Computed values

[HSE06@PBE] Zn₅MgO₆ (R3): calculated band gap = 2.9 eV